With PET-OMAD-S (machine-learned potential), we obtain for tetragonal B1 Cu1 S2 (I-42d, #122) (-1.6% biaxial strain in the (100) plane) an atomic volume of 13.5 Å^3/atom.

Calculations on PtZr3S6Se2 (R-3m) (+0.8% uniaxial strain along [0001]) with DFT-PBEsol yield an atomic volume of 22.3 Å^3/atom.

With rev-vdW-DF2, we obtain for monoclinic Pb1 S3 (P2₁/m, #11) an atomic volume of 25.3 Å^3/atom.

With DFT (LDA), we obtain for Ag2PtF6 (P-3m1) an atomic volume of 11.7 Å^3/atom.

With DFT-PBEsol, we obtain for CoFe7 (Fm-3m) (remark: doubtful) an atomic volume of 10.0 Å^3/atom.

Calculations on epsilon-cobalt monosilicide (-1.5% biaxial strain in the (110) plane) with N12 yield an atomic volume of 10.6 Å^3/atom.

Calculations on tetragonal Co3 Ni1 Si4 Zr4 (I-42m, #121) with DFT-PBEsol yield an atomic volume of 15.9 Å^3/atom.

With DFT-PBEsol, we obtain for tetragonal Ga6 In1 P7 (I-4m2, #119) an atomic volume of 20.8 Å^3/atom.